Calculated properties

* ScNiP (#216): DFT-PBEsol formation energy per atom -1.11 eV per atom
* MoRu2Co3 (P3m1): DFT-PBE (remark: doubtful: it includes the strain energy of another functional's geometry) formation energy per atom 0.21 eV per atom
* Ba4PbSn5O15 (P4/mmm): DFT (LDA) formation energy per atom -2.37 eV per atom
* Bi2RuScO6 (P4/mmm): DFT-r2SCAN (remark: doubtful: it includes the strain energy of another functional's geometry) formation energy per atom -1.59 eV per atom
* Mg2TlAl (#216): PET-OMat-S (machine-learned potential) formation energy per atom 0.12 eV per atom
* CsLaNi4As4 (#12): DFT-PBEsol formation energy per atom -0.52 eV per atom
* LiNbCl3 (#194): DFT-PBEsol formation energy per atom -1.17 eV per atom
* RuRh3Co2 (#12): DFT-PBEsol formation energy per atom 0.10 eV per atom
* ordered AlAs0.5Sb0.5 (#115): DFT (LDA) formation energy per atom -0.32 eV per atom
* GaAlPSb (Pmm2): DFT (LDA) (remark: doubtful: it includes the strain energy of another functional's geometry) formation energy per atom -0.25 eV per atom
* ordered Ga1.5Al0.5O3 (#8): MACE-MPA-0+D3(BJ) (machine-learned potential) formation energy per atom -2.36 eV per atom
* Sb2PClI2 (#26): r2SCAN+D3(BJ)-ATM (remark: doubtful: it includes the strain energy of another functional's geometry) formation energy per atom -0.38 eV per atom
* IrCu3 (#166): DFT-r2SCAN (remark: doubtful: it includes the strain energy of another functional's geometry) formation energy per atom 0.07 eV per atom
* TiSi2O6 (#21): RPBE formation energy per atom -2.64 eV per atom
* CaMgAsI (#25): DFT-PBEsol formation energy per atom -0.90 eV per atom
* YTaB4 (#47): DFT-PBE (remark: doubtful: it includes the strain energy of another functional's geometry) formation energy per atom -0.69 eV per atom
* GaAl3AsSb3 (Cm): DFT-PBEsol formation energy per atom -0.16 eV per atom
* FeReO3F2 (Cmcm): PBE+U formation energy per atom -2.17 eV per atom
* ordered Hf1.5Zr0.5N (#38): SevenNet-l3i5 (machine-learned potential) formation energy per atom -1.27 eV per atom
* CoNi3W8 (#221): DFT-r2SCAN (remark: doubtful: it includes the strain energy of another functional's geometry) formation energy per atom 0.83 eV per atom
* VSeO4 (#14), in the ferromagnetic phase: DFT-PBE (remark: doubtful: it includes the strain energy of another functional's geometry) formation energy per atom -1.50 eV per atom
* Au2AgGa (#187): DFT-PBE formation energy per atom -0.08 eV per atom
* Sc3InGa2N6 (#15): LAK (remark: doubtful: it includes the strain energy of another functional's geometry) formation energy per atom -1.04 eV per atom
* Pu2C3-type Lu2C3 (#220): DFT-PBEsol formation energy per atom -0.30 eV per atom